First-principles data

We ran rev-vdW-DF2//r²SCAN+rVV10 on the reaction O-[C3H9Si]* + Si2Cl6 → O-Si(SiCl3)Cl2* + [C3H9Si]Cl at a full inhibitor layer of (dimethylamino)trimethylsilane (bound by SiMe3(NMe2) + H* → SiC3H9* + C2H7N; 2.8 per nm²) on amorphous SiO2 with 4.1 OH per nm² (1.45 nm² cell) (remark: not checked against measurements; an unconfirmed saddle; one patch of a glass that a learned potential made; the slab has a lower form) and found that its TS energy relative to separated reactants is 1.70 eV and its transition-state energy relative to the adsorbed state is 2.16 eV.
When the reaction Mo(CO)6 → Mo(CO)5* + CO at a full inhibitor layer of benzotriazole (bound by benzotriazole + NH2* → C6H4N3* + NH3; 3.4 per nm²) on amorphous Si₃N₄ with 4.3 NH₂ and 4.3 NH per 100 Å² of surface (1.16 nm² surface unit cell) is calculated with ωB97M-V//r²SCAN+rVV10 (remark: not checked against measurements; a higher saddle may lie on the way; from a constrained structure, not a true saddle; its edge-sharing tetrahedra may be unusually reactive; one patch of a glass that a learned potential made; the constraint may raise the top; the slab has a lower form), the TS energy relative to separated reactants is 2.39 eV, the transition-state energy relative to the adsorbed state is 3.10 eV and the transition-state energy difference between the inhibited and uninhibited surfaces (inhibited − uninhibited, each at its best site) is 1.83 eV.
When the reaction Ru(tmm)(CO)3 → Ru(tmm)(CO)2* + CO* (Ru(tmm)(CO)3 = tricarbonyl(trimethylenemethane)ruthenium) at a full inhibitor layer of pivalic acid (bound by tBuCOOH → C5H9O2* + ½ H2; 3.9 per nm²) on bare TiN(100) (1.78 nm² cell) is calculated with r²SCAN+rVV10 (remark: not checked against measurements; from a constrained structure, not a true saddle; the reference layer relaxed to a lower form), the TS energy relative to separated reactants is 5.45 eV and the transition-state energy difference between the inhibited and uninhibited surfaces (inhibited − uninhibited, each at its best site) is 6.22 eV.
When the reaction HfCl4 → HfCl3* + Cl* at a full inhibitor layer of 1-hexyne (bound by BuCCH → C6H9* + ½ H2; 5.4 per nm²) on W(110) (clean surface) (1.48 nm² surface unit cell) is calculated with optB88-vdW//r²SCAN+rVV10 (remark: not checked against measurements; the inhibitors move aside, over an unknown barrier; the top may be a constrained point on the way into the layer), the TS energy relative to separated reactants is 1.60 eV and the transition-state energy difference between the inhibited and uninhibited surfaces (inhibited − uninhibited, each at its best site) is 4.05 eV.
We ran rev-vdW-DF2 on r²SCAN+rVV10 geometries on the reaction Si-O + H2O → Si-OH + H-O of one molecule with one Si-O bond in La₂Si₂O₇ (amorphous) (at one 1.59 Å bond chosen for a low-energy saddle point, where the Si under attack has 4 O neighbours and the leaving O has 1 Si and 2 La, its other bonds lying at 105° and 141° to this one) (remark: barely checked against measurements; a learned potential made the glass; other bonds change too; probably about 0.2 eV too low, to judge by coupled cluster on molecules; the search is unsure in glasses with a metal; the attacked bond doesn't fully break; a higher saddle may lie on the way) and found that its transition state energy ETS (referenced to the free gas and pristine glass) is 0.21 eV.
When the reaction RuO4 → RuO3* + O* at a full inhibitor layer of (dimethylamino)dimethyl(octyl)silane (bound by SiMe2(nOct)(NMe2) → SiC12H28N* + ½ H2; 1.3 per nm²), less one molecule per cell, on Cu(111) (clean surface) (1.48 nm² surface unit cell) is calculated with rev-vdW-DF2//r²SCAN+rVV10 (remark: not checked against measurements; its electronic state is in doubt), the TS energy relative to separated reactants is -2.12 eV, the transition-state energy relative to the adsorbed state is 0.77 eV and the transition-state energy difference between the inhibited and uninhibited surfaces (inhibited − uninhibited, each at its best site) is -0.32 eV.
When the reaction O-H* + RuO4 → O-RuO3(OH)* on a-Al₂O₃ with an OH site density of 7.2 sites/nm² (1.11 nm² surface unit cell) is calculated with optB88-vdW//r²SCAN+rVV10 (remark: r2SCAN+rVV10 missed its lab check on barriers; one patch of a glass that a learned potential made; other bonds change too; the slab has a lower form), the TS energy relative to separated reactants is 0.40 eV.
We ran optB88-vdW//r²SCAN+rVV10 on the reaction [CH3O3S]* + MoCl5 → Cl* + [CH3O3S]MoCl4* at a full inhibitor layer of methanesulfonic acid (bound by MeSO3H → CH3SO3* + ½ H2; 5.9 per nm²) on Mo(110) (clean surface) (1.54 nm² surface unit cell) (remark: not checked against measurements; from a constrained structure, not a true saddle; includes a rearrangement of the surface; the top may be a constrained point on the way into the layer) and found that its TS energy relative to separated reactants is -0.08 eV.
We ran optB88-vdW//r²SCAN+rVV10 on the reaction Ti(NMe2)4 → Ti(NMe2)3* + NMe2* (Ti(NMe2)4 = tetrakis(dimethylamido)titanium) at a full inhibitor layer of bis(dimethylamino)dimethylsilane (bound by SiMe2(NMe2)2 → SiC6H17N2* + ½ H2; 1.9 per nm²) on Ru(0001) (clean surface) (1.57 nm² surface unit cell) (remark: not checked against measurements; a structure isn't fully relaxed; from a constrained structure, not a true saddle; the inhibitors move aside, over an unknown barrier) and found that its TS energy relative to separated reactants is 1.91 eV, its transition-state energy relative to the adsorbed state is 2.75 eV and its transition-state energy difference between the inhibited and uninhibited surfaces (inhibited − uninhibited, each at its best site) is 4.19 eV.
When the reaction O-[C4H12NSi]* + HfCl4 → O-HfCl3* + [C4H12NSi]Cl* at a full inhibitor layer of bis(dimethylamino)dimethylsilane (bound by SiMe2(NMe2)2 + H* → SiC4H12N* + C2H7N; 2.3 per nm²), less one molecule per cell, on hydroxylated m-ZrO₂(-111) with 4.5 × 10¹⁴ bridging OH/cm² (1.33 nm² surface unit cell) is calculated with r²SCAN+rVV10 (remark: not checked against measurements), the TS energy relative to separated reactants is -0.83 eV, the transition-state energy relative to the adsorbed state is 2.46 eV and the reaction energy from the separated reactants to the adsorbed products is -1.86 eV.
When the reaction [C6H7N]* + MoCl5 → [C6H7N]·MoCl5 at a full inhibitor layer of aniline (bound by aniline → C6H6N* + H*; 1.7 per nm²) on bare a-HfO₂ (1.19 nm² surface unit cell) is calculated with rev-vdW-DF2//r²SCAN+rVV10 (remark: not checked against measurements; one patch of a glass that a learned potential made), the TS energy relative to separated reactants is -0.59 eV, the transition-state energy relative to the adsorbed state is 1.61 eV and the reaction energy including product desorption, relative to the separated reactants is 0.85 eV.
We ran r²SCAN+rVV10 on the reaction O-H* + HfCl4 → O-HfCl3* + HCl at a full inhibitor layer of butanethiol (bound by BuSH + OH* → C4H9S* + H2O; 4.1 per nm²), less one molecule per cell, on amorphous MoO3 with 4.1 OH per nm² (a model of molybdenum's native oxide) (1.46 nm² cell) (remark: not checked against measurements; from a constrained structure, not a true saddle; one patch of a glass that a learned potential made; the products lie above the transition state) and found that its TS energy relative to separated reactants is -0.76 eV and its transition-state energy difference between the inhibited and uninhibited surfaces (inhibited − uninhibited, each at its best site) is -0.09 eV.